r2SCAN+U gives NpPu2F11 in Ibam a net magnetic moment of 0.86 μB per atom.
r2SCAN meta-GGA predicts that Hf6CoRu5 in Immm has a net magnetic moment of 0.00 μB per atom.
r2SCAN+rVV10 gives Yb4Bi3 in I-43d a net magnetic moment of 0.12 μB per atom.
r2SCAN+U predicts that Ti4V2O9 in Cc has a net magnetic moment of 0.00 μB per atom.
r2SCAN meta-GGA gives Ba2BiZnO6 in Fm-3m a net magnetic moment of 0.10 μB per atom.
r2SCAN meta-GGA gives PuO(AsO4) in C2/c a net magnetic moment of 0.00 μB per atom.
r2SCAN+U predicts that Ag2MgCoF6 in P21/c has a net magnetic moment of 0.00 μB per atom.
r2SCAN meta-GGA gives CrPd2Pt9 in P4/mmm a net magnetic moment of 0.00 μB per atom.
r2SCAN+U predicts that post-perovskite iron(III) oxide has a net magnetic moment of 0.00 μB per atom. As measured, Fe2O3 (γ, Fd-3m) has a saturation moment per atom of 0.49 μB (approximate).
r2SCAN meta-GGA predicts that CuTi4Se8 in F-43m has a net magnetic moment of 0.05 μB per atom.
r2SCAN meta-GGA predicts that Ba3Ag in Immm has a net magnetic moment of 0.14 μB per atom.
r2SCAN meta-GGA gives Ni7Pt5 in P2 a net magnetic moment of 0.62 μB per atom.
r2SCAN+U gives NiInF6 in P-1 a net magnetic moment of 0.12 μB per atom.
r2SCAN meta-GGA predicts that V5W4Cr in P4/mmm has a net magnetic moment of 0.04 μB per atom.
r2SCAN meta-GGA predicts that Co5Pt4 in I4/mmm has a net magnetic moment of 1.28 μB per atom.
r2SCAN+rVV10 gives Na2Ce2NpS6 in C2/m a net magnetic moment of 0.45 μB per atom.
r2SCAN meta-GGA gives MnNiRuGa in F-43m a net magnetic moment of 1.03 μB per atom.
r2SCAN meta-GGA gives VNi2Rh6 in C2/m a net magnetic moment of 0.23 μB per atom.
r2SCAN meta-GGA gives LaCo6Ga12 in R-3m a net magnetic moment of 0.00 μB per atom.
r2SCAN meta-GGA predicts that HfZr2Ga2 in P4/mbm has a net magnetic moment of 0.21 μB per atom.
r2SCAN meta-GGA predicts that Hf4CoAg in P4/mmm has a net magnetic moment of 0.00 μB per atom.
r2SCAN+rVV10 predicts that Cs2GdScS4 in P-3m1 has a net magnetic moment of 0.00 μB per atom.
r2SCAN meta-GGA predicts that CrNi6In in P4/mmm has a net magnetic moment of 0.17 μB per atom.
r2SCAN meta-GGA predicts that PuRh2Au in P4/mmm has a net magnetic moment of 0.97 μB per atom.
r2SCAN meta-GGA gives NbMnP in Pnma a net magnetic moment of 0.00 μB per atom.
r2SCAN+U predicts that Tl2UBr4F2 in C2/m has a net magnetic moment of 0.22 μB per atom.
r2SCAN meta-GGA predicts that NiPt5P in P4/mmm has a net magnetic moment of 0.00 μB per atom.
r2SCAN+rVV10 gives LuCoI in P-3m1 a net magnetic moment of 0.37 μB per atom.
r2SCAN meta-GGA predicts that Sc5Co4Ru in P4/mmm has a net magnetic moment of 0.00 μB per atom.
r2SCAN+U+rVV10 gives RbTl2TiI6 in P1 a net magnetic moment of 0.10 μB per atom.
r2SCAN meta-GGA gives LaScAl in P4/nmm a net magnetic moment of 0.30 μB per atom.
r2SCAN meta-GGA predicts that TiPdAu2 in Pmmn has a net magnetic moment of 0.00 μB per atom.